Q: What does r²SCAN+rVV10 give for the reaction N-H* + MoCl5 → N-MoCl4* + HCl on amorphous Si₃N₄ slab terminated by F (4.3 per nm²) and NH (4.3 per nm²) (simulation cell cross-section 1.16 nm²) (remark: this method missed its lab check on barriers; its edge-sharing tetrahedra may be unusually reactive; one patch of a glass that a learned potential made; the slab has a lower form)?
A: The activation barrier from the adsorbed state is 0.93 eV and the TS energy relative to separated reactants is -0.06 eV.

Q: What does optB88-vdW//r²SCAN+rVV10 give for the reaction O-H* + Ge2H6 → O-GeH3* + GeH4 on amorphous Si2N2O with 1.7 NH2, 3.4 OH and 3.4 NH per nm² (1.18 nm² cell) (remark: r2SCAN+rVV10 missed its lab check on barriers; a lower path may exist; its edge-sharing tetrahedra may be unusually reactive; one patch of a glass that a learned potential made; the saddle may be that of another motion; the slab has a lower form)?
A: The activation barrier from the adsorbed state is 1.67 eV and the TS energy relative to separated reactants is 1.10 eV.

Task: estimate the rev-vdW-DF2//r²SCAN+rVV10 result for the reaction Mo(MeCp)(CO)2(NO) → MoC8H7NO3* (in which the surface's Si-Si bond parts; Mo(MeCp)(CO)2(NO) = dicarbonyl(methylcyclopentadienyl)(nitrosyl)molybdenum) on H-terminated Si(100)-(2×1), one H per surface dimer atom (simulation cell cross-section 1.18 nm²) (remark: r2SCAN+rVV10 missed its lab check on barriers; a higher saddle may lie on the way).
Answer: activation barrier from the adsorbed state 2.41 eV and TS energy relative to separated reactants 1.88 eV

Task: estimate the optB88-vdW//r²SCAN+rVV10 result for the reaction OH* + PhCOOH → C7H5O2* + H2O (PhCOOH = benzoic acid) on methylated amorphous SiO₂ as a model for SiOCH, with 2.8 Si–CH₃ nm⁻² and 1.4 OH nm⁻² (simulation cell cross-section 1.45 nm²) (remark: r2SCAN+rVV10 missed its lab check on barriers; one patch of a glass that a learned potential made; the slab may have a lower form).
Answer: activation barrier from the adsorbed state 1.08 eV and TS energy relative to separated reactants 0.03 eV

Q: What does RPBE//r²SCAN+rVV10 give for the etch step *Nb + *F → NbF(g) (the Nb is an adatom, and takes F from the terrace) on Nb(110) with 0.8 F per nm² on its terrace (1.23 nm² cell) (remark: not checked against measurements; a higher saddle may lie on the way; its electronic state is in doubt)?
A: The E_act is 0.51 eV and the reverse activation energy from the adsorbed products is 0.08 eV.

Task: estimate the RPBE//r²SCAN+rVV10 result for the etch step *MoF3 + *F → MoF4(g) (the Mo is an adatom, and takes F from the terrace) on Mo(110) with 0.9 F/nm² on the terrace (1.12 nm^2 surface supercell) (remark: not checked against measurements; a structure isn't fully relaxed; the path was followed in a higher electronic state).
Answer: E_act 0.32 eV and reverse activation energy from the adsorbed products 0.26 eV

Task: estimate the r²SCAN on r²SCAN+rVV10 geometries result for the reaction Sr-O + H2O → Sr-OH + H-O of one molecule with one Sr-O bond in SrTiO₃ (amorphous) (at one 2.63 Å bond chosen for a low-lying TS, where the attacked Sr has 7 O neighbors and the leaving O has 1 Ti and 3 Sr, at 90°, 118° and 145° to the bond) (remark: barely checked against measurements; a learned potential made the glass; other bonds change too; probably about 0.2 eV too low, to judge by coupled cluster on molecules; the search is unsure in glasses with a metal; next to no barrier is left with zero-point energy; the attacked bond doesn't fully break).
Answer: ΔE‡ relative to the molecule's lowest minimum beside the bond 0.03 eV

Q: What does PBE0-D3(BJ) on r²SCAN+rVV10 geometries give for the reaction P=O + H2O → P(OH)-OH of one molecule with one P=O bond in borophosphosilicate glass with three B and two P to 14 Si (modelled as Si28B6P4O75) (at one 1.46 Å bond picked for a low product, with the attacked P bonded to 4 O, and the double bond's O to 1 P) (remark: barely checked against measurements; the glass is a bond-switching model; other bonds change too; probably about 0.2 eV too low, to judge by coupled cluster on molecules; includes the molecule's move from another atom, where it may react more easily)?
A: The ΔE‡ relative to the molecule's lowest minimum beside the bond is 2.53 eV.

Q: What does r²SCAN+rVV10 give for the ligand transfer O* + Hhfac → O-H* + hfac*, which hands hfac to a top Zr atom (originally bonded to 6 O) on clean monoclinic ZrO₂(1̄11) surface (1.33 nm^2 surface supercell) (remark: not checked against measurements; no saddle was found)?
A: The transition-state energy relative to the initial state of the path is 0.00 eV.

Task: estimate the HSE06-D3(BJ)//r²SCAN+rVV10 result for the reaction C3H9OSi* + H* → C3H10OSi at a full inhibitor layer of (dimethylamino)trimethylsilane (bound by SiMe3(NMe2) + H* → SiC3H9* + C2H7N; 3.4 per nm²) on a-InGaZnO₄ with a surface OH coverage of 6.9 per nm² (simulation cell cross-section 1.16 nm²) (remark: r2SCAN+rVV10 missed its lab check on layers' densities and losses; one patch of a glass that a learned potential made; the saddle may be that of another motion; the slab has a lower form).
Answer: ΔE‡ 1.55 eV

Task: estimate the optB88-vdW//r²SCAN+rVV10 result for the reaction BuSH → SH* + C4H9* (BuSH = butanethiol) on Cu (110), bare (simulation cell cross-section 1.08 nm²) (remark: r2SCAN+rVV10 missed its lab check on barriers).
Answer: activation barrier from the adsorbed state 1.03 eV and TS energy relative to separated reactants -0.07 eV

Q: What does HSE06-D3(BJ)//r²SCAN+rVV10 give for the reaction O-H* + EtI → O-C2H5* + HI (EtI = iodoethane) on a-HfO₂ with a surface OH coverage of 6.7 per nm² (simulation cell cross-section 1.19 nm²) (remark: r2SCAN+rVV10 missed its lab check on barriers; one patch of a glass that a learned potential made; the saddle may be that of another motion)?
A: The activation barrier from the adsorbed state is 1.26 eV, the TS energy relative to separated reactants is 0.24 eV and the maximum barrier from a local minimum on the reaction path is 1.36 eV.

Q: What does optB88-vdW//r²SCAN+rVV10 give for the reaction N-H* + Ru(chd)(CO)3 → N-Ru(CO)3(chd·H)* (with further changes of bonds; Ru(chd)(CO)3 = tricarbonyl(1,3-cyclohexadiene)ruthenium) on (3 NH₂ + 1 NH₃) per 4 top Al atoms on AlN(0001) (simulation cell cross-section 1.00 nm²) (remark: r2SCAN+rVV10 missed its lab check on barriers; the polar slab has an unscreened field)?
A: The activation barrier from the adsorbed state is 2.57 eV and the TS energy relative to separated reactants is 1.85 eV.

Task: estimate the rev-vdW-DF2//r²SCAN+rVV10 result for the reaction HfCp2Cl2 → C10H9Cl2Hf* + H* (by C-H scission; HfCp2Cl2 = dichlorobis(cyclopentadienyl)hafnium) on bare Ru(0001) (1.01 nm² cell) (remark: r2SCAN+rVV10 missed its lab check on barriers; a higher saddle may lie on the way; a lower path may exist; other bonds change too).
Answer: activation barrier from the adsorbed state 0.06 eV, TS energy relative to separated reactants -1.61 eV and maximum barrier from a local minimum on the reaction path 0.16 eV

Q: What does r²SCAN+rVV10 give for the reaction Al-N + H2O → Al-OH + H-N of one molecule with one Al-N bond in Al₃O₃N (amorphous) (single typical site, bond length 1.82 Å, target Al coordination: 2 O and 2 N, leaving N coordination: 4 Al, angles to the bond at N: 106°, 115°, 127°) (remark: barely checked against measurements; a learned potential made the glass; other bonds change too; probably about 0.2 eV too low, to judge by coupled cluster on molecules; the search is unsure in glasses with a metal; includes the molecule's move from another atom, where it may react more easily; the attacked bond doesn't fully break)?
A: The ΔE‡ relative to the molecule's lowest minimum beside the bond is 1.50 eV.

Q: What does rev-vdW-DF2//r²SCAN+rVV10 give for the reaction PhCOOH → C7H5O2* + H* (by O-H scission; PhCOOH = benzoic acid) on W (110), bare (simulation cell cross-section 1.13 nm²) (remark: r2SCAN+rVV10 missed its lab check on barriers)?
A: The activation barrier from the adsorbed state is 0.38 eV and the TS energy relative to separated reactants is -3.38 eV.